Q: What does r2SCAN+rVV10 give for substitutional Lu on the Ga site at the 180° domain wall lying in the (10-10) plane of wurtzite GaN (zigzag IDB*, defect charge 0 e, 1 defect/99 Å² of domain wall)?
A: The shortest lutetium bond at the most stable domain-wall position is 2.12 angstrom, the Bader charge of Lu at its most stable site at the domain wall is 1.96 e, the min. Lu bond length (preferred domain) is 2.12 angstrom and the net Bader charge of Lu in the lower-energy domain is 1.95 e.